{"formula": "rock salt-type GaN:In (50% of cations)", "case": "relaxed lattice parameters and positions (zero stress), one Ga24In24N48 SQS, no configurational averaging", "xc": "HSE06 on r2SCAN+rVV10 geometries", "remark": "the same calculation in r2SCAN+rVV10 missed its lab check", "energy relative to the wurtzite phase [meV per formula unit]": 708.2}
{"formula": "(Hf, C)-codoped zb-Al0.75Sc0.25N (Hf on 8.33% of cation sites, C on 8.33% of anion sites)", "case": "relaxed lattice parameters and positions (zero stress), one Al32Sc12Hf4C4N44 SQS, no configurational averaging", "xc": "r2SCAN+rVV10", "remark": "not checked against measurements", "energy relative to the wurtzite phase [meV per formula unit]": 135.4}
{"formula": "Sc-doped layered hexagonal AlN (33.3% of cation sites, layers held flat)", "case": "relaxed lattice parameters and positions (zero stress), one Al32Sc16N48 SQS, no configurational averaging", "xc": "DFT (PBEsol)", "remark": "not checked against measurements", "energy relative to the wurtzite phase [meV per formula unit]": 40.7}
{"formula": "cubic rocksalt (B1) Al0.75Sc0.25N doped with zirconium on 6.25% of the cation sites, charge-balanced by vacancies on 2.08% of the cation sites", "case": "relaxed lattice parameters and positions (zero stress), one Al32Sc12Zr3N48 SQS, no configurational averaging", "xc": "HSE06 on r2SCAN+rVV10 geometries", "remark": "the same calculation in r2SCAN+rVV10 missed its lab check", "energy relative to the wurtzite phase [meV per formula unit]": 124.9}
{"formula": "zinc blende GaN co-doped with 12.5% Zn and 12.5% Hf on the cation sites", "case": "relaxed lattice parameters and positions (zero stress), one Ga36Zn6Hf6N48 SQS, no configurational averaging", "xc": "DFT (r2SCAN)", "remark": "not checked against measurements", "energy relative to the wurtzite phase [meV per formula unit]": 2.5}
{"formula": "Gd-doped layered hexagonal AlN (25% of cation sites, layers held flat)", "case": "relaxed lattice parameters and positions (zero stress), one Al36Gd12N48 SQS, no configurational averaging", "xc": "DFT (PBEsol)", "remark": "not checked against measurements", "energy relative to the wurtzite phase [meV per formula unit]": 230.5}
{"formula": "zb-GaN supercell with Zn substituted at 12.5% of the cation positions and 4.17% of the N positions emptied to compensate", "case": "relaxed lattice parameters and positions (zero stress), one Ga42Zn6N46 SQS, no configurational averaging", "xc": "DFT (LDA)", "remark": "not checked against measurements", "energy relative to the wurtzite phase [meV per formula unit]": 27.8}
{"formula": "Al0.75Sc0.25N, layered hexagonal, buckling suppressed by constraint, Hf dopant on 12.5% and compensating V_cation on 4.17% of cation sites", "case": "relaxed lattice parameters and positions (zero stress), one Al28Sc12Hf6N48 SQS, no configurational averaging", "xc": "r2SCAN+rVV10", "remark": "not checked against measurements", "energy relative to the wurtzite phase [meV per formula unit]": 61.1}
{"formula": "zinc blende AlN co-doped with 4.17% Mg and 4.17% Sn on the cation sites", "case": "relaxed lattice parameters and positions (zero stress), one Al44Mg2Sn2N48 SQS, no configurational averaging", "xc": "DFT (r2SCAN)", "remark": "not checked against measurements", "energy relative to the wurtzite phase [meV per formula unit]": 56.2}
{"formula": "Sc-doped layered hexagonal AlN (41.7% of cation sites, layers held flat)", "case": "relaxed lattice parameters and positions (zero stress), one Al28Sc20N48 SQS, no configurational averaging", "xc": "r2SCAN+rVV10", "remark": "not checked against measurements", "energy relative to the wurtzite phase [meV per formula unit]": 37.2}
{"formula": "rock salt-type GaN:Sc (25% of cations)", "case": "relaxed lattice parameters and positions (zero stress), one Ga36Sc12N48 SQS, no configurational averaging", "xc": "r2SCAN+rVV10", "remark": "this method missed its lab check", "energy relative to the wurtzite phase [meV per formula unit]": 472.4}
{"formula": "zinc blende GaN with Ca on 25% of the cation sites and Ti on 25% of the cation sites", "case": "stress-free, one quasi-random Ga24Ca12Ti12N48 cell", "xc": "r2SCAN+rVV10", "remark": "not checked against measurements", "energy relative to the wurtzite phase [meV per formula unit]": 115.0}
{"formula": "layered hexagonal (flat-constrained) Al0.75Sc0.25N anion-doped with O on 6.25% of anion sites and charge-compensated by vacancies on 2.08% of cation sites", "case": "relaxed lattice parameters and positions (zero stress), one Al35Sc12N45O3 SQS, no configurational averaging", "xc": "r2SCAN+rVV10", "remark": "not checked against measurements", "energy relative to the wurtzite phase [meV per formula unit]": 119.4}
{"formula": "zinc blende phase of AlN with 4.17% of the cations and 4.17% of the N atoms removed to form compensating vacancies", "case": "Al46N46 supercell, cell shape and volume relaxed to zero stress", "xc": "HSE06 on r2SCAN+rVV10 geometries", "remark": "not checked against measurements", "energy relative to the wurtzite phase [meV per formula unit]": 90.8}
{"formula": "rock salt-type AlN:Lu (50% of cations)", "case": "relaxed lattice parameters and positions (zero stress), one Al24Lu24N48 SQS, no configurational averaging", "xc": "HSE06 on r2SCAN+rVV10 geometries", "remark": "the same calculation in r2SCAN+rVV10 missed its lab check", "energy relative to the wurtzite phase [meV per formula unit]": 182.6}
{"formula": "Yb-doped layered hexagonal AlN (8.33% of cation sites, layers held flat)", "case": "relaxed lattice parameters and positions (zero stress), one Al44Yb4N48 SQS, no configurational averaging", "xc": "r2SCAN+rVV10", "remark": "not checked against measurements", "energy relative to the wurtzite phase [meV per formula unit]": 205.9}
{"formula": "zinc blende AlN co-doped with 12.5% Ca and 12.5% Si on the cation sites", "case": "relaxed lattice parameters and positions (zero stress), one Al36Ca6Si6N48 SQS, no configurational averaging", "xc": "r2SCAN+rVV10", "remark": "not checked against measurements", "energy relative to the wurtzite phase [meV per formula unit]": 28.4}
{"formula": "zinc blende AlN with Mg on 12.5% of the cation sites and Sn on 12.5% of the cation sites", "case": "stress-free, one quasi-random Al36Mg6Sn6N48 cell", "xc": "r2SCAN+rVV10", "remark": "not checked against measurements", "energy relative to the wurtzite phase [meV per formula unit]": 17.8}
{"formula": "zinc blende AlN co-doped with 16.7% Zn and 8.33% Ta on the cation sites", "case": "relaxed lattice parameters and positions (zero stress), one Al36Zn8Ta4N48 SQS, no configurational averaging", "xc": "DFT (PBEsol)", "remark": "not checked against measurements", "energy relative to the wurtzite phase [meV per formula unit]": 82.2}
{"formula": "zinc blende AlN co-doped with 25% Ca and 12.5% Ta on the cation sites", "case": "relaxed lattice parameters and positions (zero stress), one Al30Ca12Ta6N48 SQS, no configurational averaging", "xc": "DFT (r2SCAN)", "remark": "not checked against measurements", "energy relative to the wurtzite phase [meV per formula unit]": 53.0}
{"formula": "layered hexagonal AlN constrained to remain unbuckled with In/(total cations) = 16.7% and the dopants filling entire cation rows along the c direction", "case": "Al40In8N48 supercell, cell shape and volume relaxed to zero stress", "xc": "DFT (PBEsol)", "remark": "not checked against measurements", "energy relative to the wurtzite phase [meV per formula unit]": 294.6}
{"formula": "rock salt-type Al0.75Sc0.25N:Gd (8.33% of cations)", "case": "relaxed lattice parameters and positions (zero stress), one Al32Sc12Gd4N48 SQS, no configurational averaging", "xc": "r2SCAN+rVV10", "remark": "this method missed its lab check", "energy relative to the wurtzite phase [meV per formula unit]": 219.8}
{"formula": "rock salt-type Al0.83Sc0.17N:Lu (8.33% of cations)", "case": "relaxed lattice parameters and positions (zero stress), one Al36Sc8Lu4N48 SQS, no configurational averaging", "xc": "r2SCAN+rVV10", "remark": "this method missed its lab check", "energy relative to the wurtzite phase [meV per formula unit]": 204.8}
{"formula": "ZB Al0.67Sc0.33N containing hafnium dopants on 12.5% of cation sites and compensating cation vacancies at a site fraction of 4.17%", "case": "relaxed lattice parameters and positions (zero stress), one Al24Sc16Hf6N48 SQS, no configurational averaging", "xc": "DFT (PBEsol)", "remark": "not checked against measurements", "energy relative to the wurtzite phase [meV per formula unit]": 191.0}
{"formula": "B3-type Al0.67Sc0.33N with B at 2.08% cation-site occupancy", "case": "relaxed lattice parameters and positions (zero stress), one Al31Sc16BN48 SQS, no configurational averaging", "xc": "r2SCAN+rVV10", "remark": "not checked against measurements", "energy relative to the wurtzite phase [meV per formula unit]": 110.5}
{"formula": "planar-constrained hexagonal h-GaN with 25% of the cations replaced by Mg and 12.5% by Ta", "case": "relaxed lattice parameters and positions (zero stress), one Ga30Mg12Ta6N48 SQS, no configurational averaging", "xc": "HSE06 on r2SCAN+rVV10 geometries", "remark": "not checked against measurements", "energy relative to the wurtzite phase [meV per formula unit]": 218.2}
{"formula": "zinc blende AlN with B on 8.33% of the cation sites", "case": "stress-free, one quasi-random Al44B4N48 cell", "xc": "HSE06 on r2SCAN+rVV10 geometries", "remark": "not checked against measurements", "energy relative to the wurtzite phase [meV per formula unit]": 48.5}
{"formula": "zinc blende GaN with Ca on 4.17% of the cation sites and Si on 4.17% of the cation sites", "case": "stress-free, one quasi-random Ga44Ca2Si2N48 cell", "xc": "DFT (PBEsol)", "remark": "not checked against measurements", "energy relative to the wurtzite phase [meV per formula unit]": 25.3}
{"formula": "zinc blende AlN co-doped with 16.7% Be and 16.7% Hf on the cation sites", "case": "relaxed lattice parameters and positions (zero stress), one Al32Be8Hf8N48 SQS, no configurational averaging", "xc": "DFT (PBEsol)", "remark": "not checked against measurements; sensitive to the k-mesh or electronic state", "energy relative to the wurtzite phase [meV per formula unit]": 56.5}
{"formula": "rock salt-type AlN:In (25% of cations)", "case": "relaxed lattice parameters and positions (zero stress), one Al36In12N48 SQS, no configurational averaging", "xc": "DFT (r2SCAN)", "remark": "the same calculation in r2SCAN+rVV10 missed its lab check", "energy relative to the wurtzite phase [meV per formula unit]": 508.4}
{"formula": "layered hexagonal (held flat) GaN with Lu on 50% of the cation sites", "case": "stress-free, one quasi-random Ga24Lu24N48 cell", "xc": "DFT (r2SCAN)", "remark": "not checked against measurements", "energy relative to the wurtzite phase [meV per formula unit]": 138.2}
{"formula": "cubic rocksalt (B1) GaN with magnesium and silicon substituting 4.17% and 4.17% of the cations, respectively", "case": "relaxed lattice parameters and positions (zero stress), one Ga44Mg2Si2N48 SQS, no configurational averaging", "xc": "DFT (PBEsol)", "remark": "the same calculation in r2SCAN+rVV10 missed its lab check", "energy relative to the wurtzite phase [meV per formula unit]": 802.2}